At the r2SCAN meta-GGA level, an O atom (bonded to 3 Ga; 3.45 Å from the defect) at an O vacancy (charge +2; the missing O was bonded to 1 In and 2 Ga; nearest metals In at 2.2 Å, Ga at 2.4 Å, Ga at 2.8 Å, In at 2.9 Å and In at 3.4 Å) in amorphous In-Ga oxide (In:Ga = 1:1) (remark: such values missed their lab check; a learned potential made the glass; includes a lasting rearrangement of the glass) shows a quadrupole coupling C_Q of ¹⁷O of 4.58 MHz and a field-gradient asymmetry η of 0.41. According to HSE06 on r2SCAN geometries, an O atom (bonded to 3 Ga; 3.14 Å from the defect) at an O vacancy with one H 4.1 Å away (charge +1; as H on metal; the missing O was bonded to 3 Ga; the metals nearest to the vacant site are Ga at 2.2 Å, Ga at 2.6 Å, Ga at 2.9 Å, Ga at 3.1 Å and Ga at 3.1 Å) in a-In-Ga-O (cation ratio In:Ga = 1:5) (remark: such values missed their lab check; a learned potential made the glass) has a quadrupole coupling C_Q of ¹⁷O of 5.38 MHz. At the HSE06 on r2SCAN geometries level, an O atom (bonded to 4 Zn; 3.14 Å from the defect) at an O vacancy (charge +2; the missing O was bonded to 2 In and 2 Zn; nearest metals In at 2.4 Å, In at 2.5 Å, Zn at 2.6 Å, Zn at 2.6 Å and Zn at 3.4 Å) in a-In-Zn-O (cation ratio In:Zn = 1:5) (remark: such values missed their lab check; a learned potential made the glass) shows a quadrupole coupling C_Q of ¹⁷O of -2.38 MHz. According to HSE06 on r2SCAN geometries, an O atom (bonded to 3 In and 1 Zn at 1.94 to 2.22 Å) in a-In-Zn-O (cation ratio In:Zn = 2:1) (quenched structure 4, no defects) (remark: such values missed their lab check; a learned potential made the glass) has a quadrupole coupling C_Q of ¹⁷O of -2.69 MHz. At the r2SCAN meta-GGA level, an O atom (bonded to 3 In and 1 Ga; 3.19 Å from the defect) at an O vacancy (charge 0; the missing O was bonded to 4 In; nearest metals In at 1.8 Å, In at 2.0 Å, In at 2.4 Å, In at 2.6 Å and In at 3.3 Å) in a-In-Ga-O (cation ratio In:Ga = 3:1) (remark: such values missed their lab check; a learned potential made the glass; it may ionize in a larger cell) shows a quadrupole coupling C_Q of ¹⁷O of -1.29 MHz and a field-gradient asymmetry η of 0.22. At the r2SCAN meta-GGA level, an O atom (bonded to 2 In and 2 Ga; 3.66 Å from the defect) at interstitial H (charge -1; as a hydroxyl; nearest metals Zn at 2.4 Å, Ga at 2.5 Å, Ga at 2.5 Å, Ga at 2.6 Å and Zn at 3.3 Å) in amorphous phase of In-Ga-Zn-O with 2:1:3 cation stoichiometry (remark: such values missed their lab check; a learned potential made the glass; metals trap two of the electrons, and in HSE06 such forms are almost never as stable as charge +1; includes a lasting rearrangement of the glass) shows a quadrupole coupling C_Q of ¹⁷O of 3.97 MHz and a field-gradient asymmetry η of 0.10. According to HSE06 on r2SCAN geometries, an O atom (bonded to 2 In and 2 Zn at 2.04 to 2.19 Å) in a-In-Zn-O (cation ratio In:Zn = 1:2) (quenched structure 4, no defects) (remark: such values missed their lab check; a learned potential made the glass) has a quadrupole coupling C_Q of ¹⁷O of 3.39 MHz. At the HSE06 on r2SCAN geometries level, an O atom (bonded to 4 In at 2.10 to 2.32 Å) in amorphous phase of In-Ga-Zn-O with 10:1:1 cation stoichiometry (quenched structure 6, no defects) (remark: such values missed their lab check; a learned potential made the glass) shows a quadrupole coupling C_Q of ¹⁷O of -2.46 MHz. According to LAK on r2SCAN geometries, an O atom (bonded to 3 In and 1 Zn; to 3 In without the defect; 3.03 Å from the defect) at an O vacancy holding one H (charge +1; as H on metal; the missing O was bonded to 4 In; nearest metals In at 2.0 Å, In at 2.4 Å, In at 2.5 Å, In at 2.7 Å and Zn at 3.1 Å) in a-In-Zn-O (cation ratio In:Zn = 5:1) (remark: such values missed their lab check; a learned potential made the glass) has a quadrupole coupling C_Q of ¹⁷O of -2.69 MHz. At the HSE06 on r2SCAN geometries level, an O atom (bonded to 3 Ga; 2.36 Å from the defect) at interstitial H (charge -1; as H on metal; nearest metals Ga at 1.7 Å, In at 1.9 Å, Ga at 2.8 Å, Ga at 3.0 Å and Ga at 3.0 Å) in amorphous phase of In-Ga-Zn-O with 2:3:1 cation stoichiometry (remark: such values missed their lab check; a learned potential made the glass; usually not the lowest form at this charge) shows a quadrupole coupling C_Q of ¹⁷O of 5.47 MHz. At the LAK on r2SCAN geometries level, an O atom (bonded to 2 In, 1 Ga and 1 Zn; 2.88 Å from the defect) at an O vacancy holding one H (charge -1; as H on metal; the missing O was bonded to 2 Ga and 1 Zn; nearest metals Ga at 1.5 Å, Ga at 1.5 Å, Zn at 2.1 Å, Zn at 3.5 Å and Zn at 3.6 Å) in amorphous phase of In-Ga-Zn-O with 1:4:1 cation stoichiometry (remark: such values missed their lab check; a learned potential made the glass; metals trap two of the electrons, and in HSE06 such forms are almost never as stable as charge +1) shows a quadrupole coupling C_Q of ¹⁷O of 1.84 MHz. According to HSE06 on r2SCAN geometries, an O atom (bonded to 1 In and 2 Ga; 3.04 Å from the defect) at an O vacancy holding two H (charge +2; as one H on metal and a hydroxyl; the missing O was bonded to 2 Ga and 1 Zn; nearest metals Ga at 1.6 Å, Zn at 2.7 Å, Ga at 2.8 Å, Ga at 2.8 Å and Ga at 3.1 Å) in amorphous phase of In-Ga-Zn-O with 1:2:1 cation stoichiometry (remark: such values missed their lab check; a learned potential made the glass) has a quadrupole coupling C_Q of ¹⁷O of -3.16 MHz.